antiperovskite Mn3SnN in Pm-3m, (100) surface, ending in MnSn over Mn2N and, on the other side, ending in Mn2N over MnSn by r²SCAN -> average surface energy 1.00 J m-2, isotropic part of the mean tensile surface stress 2.0 N/m
cubic SrNbO₃, (100) surface plane, top layer SrO, then NbO₂ and, on the other side, top layer NbO₂, then SrO by r²SCAN -> average surface energy 1.31 J m-2, isotropic part of the mean tensile surface stress 1.8 N/m
Mg₂TiO₄ in No. 91, (100) surface plane, top layer 2 O, then 2 Ti and, on the other side, top layer Mg₃TiO₄, then 2 O and 2 Mg by r²SCAN -> average surface energy 1.81 J m-2, E − E_VBM of occupied surface states 1.22 eV, isotropic part of the mean tensile surface stress -1.2 N/m
YbPtSb in No. 216, (111) surface plane, top layer Sb, then Pt and, on the other side, top layer Yb, then Pt by r²SCAN -> average surface energy 1.20 J m-2, isotropic part of the mean tensile surface stress 0.2 N/m
AlCrTaO₆ in No. 102, (101) surface plane, top layer O, then Cr and, on the other side, top layer O, then Al by r²SCAN -> average surface energy 1.15 J m-2, isotropic part of the mean tensile surface stress -1.8 N/m
TiVInC in No. 164, (0001) surface plane, top layer V, then C and, on the other side, top layer In, then Ti by r²SCAN -> average surface energy 1.74 J m-2, isotropic part of the mean tensile surface stress 1.3 N/m
Ba₁₂Pd₅Au in No. 12, (001) surface plane, top layer 3 Ba, then Pd₂Au and, on the other side, top layer 3 Ba, then 3 Pd by r²SCAN+rVV10 -> average surface energy 0.27 J m-2, cleavage energy E_cl 34.0 meV/Å^2, isotropic part of the mean tensile surface stress -0.1 N/m
MoBe12 in I4/mmm, (101) surface, ending in half a plane of Be over Be and 4 Be and, on the other side, ending in half a plane of Be over MoBe4 by r²SCAN -> average surface energy 2.48 J m-2, isotropic part of the mean tensile surface stress 1.6 N/m
BaAg2SnTeSe3 in P1, (-111) surface, ending in Se over Se and AgSn and, on the other side, ending in TeSe over BaAg by r²SCAN+rVV10 -> average surface energy 0.46 J m-2, isotropic part of the mean tensile surface stress 1.2 N/m
La₆Ti₃S₁₄ in No. 143, (011̄1) surface plane, top layer LaS, then LaS and S and, on the other side, top layer La, then 2 S by r²SCAN -> average surface energy 0.59 J m-2, isotropic part of the mean tensile surface stress 0.3 N/m
BaCuSn₂ in No. 63, (010) surface plane, top layer Cu, then 2 Sn and, on the other side, top layer Ba, then Sn by r²SCAN -> average surface energy 0.78 J m-2, isotropic part of the mean tensile surface stress 0.1 N/m
LaMgPdGe₂ in No. 119, (101) surface plane, top layer Mg, then Ge and, on the other side, top layer La, then Pd by r²SCAN -> average surface energy 1.22 J m-2, isotropic part of the mean tensile surface stress 0.7 N/m
CsCl-type ScPt, (100) surface plane, top layer Sc, then Pt and, on the other side, top layer Pt, then Sc by r²SCAN -> average surface energy 1.93 J m-2, isotropic part of the mean tensile surface stress 0.5 N/m
Er₃FeSi₃ in No. 12, (001) surface plane, top layer Er, then Si and, on the other side, top layer ErSi, then ErSi by r²SCAN -> average surface energy 1.34 J m-2, isotropic part of the mean tensile surface stress 1.8 N/m
Sc₃AlO₆ in No. 148, (101̄1) surface plane, top layer half a plane of Sc, then O and O and, on the other side, top layer half a plane of Sc, then O and ScO₂ by r²SCAN -> average surface energy 1.68 J m-2, E − E_VBM of occupied surface states 0.81 eV, unoccupied surface-state position below the conduction band edge 0.50 eV, isotropic part of the mean tensile surface stress 1.7 N/m
YPd₂Al in No. 194, (0001) surface plane, top layer Y, then Pd and, on the other side, top layer Pd, then Al by r²SCAN -> average surface energy 1.38 J m-2, isotropic part of the mean tensile surface stress 0.7 N/m
BiNiSe in No. 198, (110) surface plane, top layer Bi, then Bi and, on the other side, top layer BiNiSe, then Ni by r²SCAN -> average surface energy 0.60 J m-2, isotropic part of the mean tensile surface stress 0.2 N/m
La₃Ni₂P₂N₃ in No. 139, (101) surface plane, top layer half a plane of La, then N and La and, on the other side, top layer half a plane of La, then Ni by r²SCAN -> average surface energy 1.54 J m-2, isotropic part of the mean tensile surface stress 0.4 N/m
Y₃Ir₂PdIn₂Sn in No. 38, (010) surface plane, top layer YPdSn, then In and, on the other side, top layer In, then Ir by r²SCAN -> average surface energy 1.30 J m-2, isotropic part of the mean tensile surface stress 1.2 N/m
Ca4AuSn3 in P4/mmm, (100) surface, ending in half a plane of Ca over AuSn3 by r²SCAN -> average surface energy 0.96 J m-2, isotropic part of the mean tensile surface stress 0.0 N/m
Sc₂Mg₂Ag in No. 139, (101) surface plane, top layer Mg, then Ag and, on the other side, top layer Sc, then Sc by r²SCAN -> average surface energy 1.27 J m-2, isotropic part of the mean tensile surface stress 1.2 N/m
Ca2NiSn6 in Amm2, (100) surface, ending in NiSn4 over Ca2Sn2 and, on the other side, ending in Ca2Sn2 over NiSn4 by r²SCAN -> average surface energy 0.76 J m-2, isotropic part of the mean tensile surface stress 0.2 N/m
NbReSi in No. 46, (110) surface plane, top layer Re, then Nb and ReSi and, on the other side, top layer Nb, then ReSi by r²SCAN -> average surface energy 2.66 J m-2, isotropic part of the mean tensile surface stress 0.2 N/m
Mn3Pd5 in Cmmm, (110) surface, ending in MnPd over Pd and, on the other side, ending in Pd over Mn by r²SCAN -> average surface energy 1.78 J m-2, isotropic part of the mean tensile surface stress 1.2 N/m